Computed values

V_O near the interface of Al2O3 with cation-terminated In0.5Ga0.5As(001), 3.3 Å into the amorphous Al2O3 from interface 2, the lower cation-terminated (001) face of In0.5Ga0.5As against Al2O3, at a site bonded to 3 Al by DFT-HSE06 (remark: one site in one model; one charge is only metastable; a nearby site is lower; a lower state of another sort isn't counted; a lower structure may be missing; this method missed its lab check) -> thermodynamic charge-state transition energy (+2/0) measured from the valence band top of amorphous Al2O3 3.19 eV, CTL (+2/0) depth below the a-Al2O3 CBM 2.25 eV
an O vacancy near the interface of amorphous Al2O3 on amorphous In3GaZn2O8, 5.2 Å into the amorphous Al2O3 from interface 1, at a site bonded to 4 Al by DFT-HSE06 (remark: one site in one model; one charge is only metastable; a nearby site is lower; a lower state of another sort isn't counted; a lower structure may be missing; this method missed its lab check) -> thermodynamic charge-state transition energy (+2/0) measured from the valence band top of amorphous Al2O3 3.61 eV, CTL (+2/0) depth below the a-Al2O3 CBM 1.83 eV